Simulation summary

With r2SCAN, we obtain for cubic BN (F-43m) containing 1.3×10²¹ cm⁻³ substitutional Ge on B sites (1.56% site fraction) (neutral dopants on a regular lattice, r2SCAN cell of the dopant-free crystal) (remark: the same calculation in HSE06 missed its lab check) a SOC-induced change in the optical effective mass (undoped host, rigid-band approximation, same electron concentration) of 0.0 %.
With r2SCAN, we obtain for Ga-site-doped GaP (F-43m) with 7.7×10²⁰ Si atoms per cm³ (3.12% of that sublattice) (neutral dopants on a regular lattice, r2SCAN cell of the dopant-free crystal) (remark: the same calculation in HSE06 missed its lab check) a SOC-induced change in the optical effective mass (undoped host, rigid-band approximation, same electron concentration) of 0.0 %.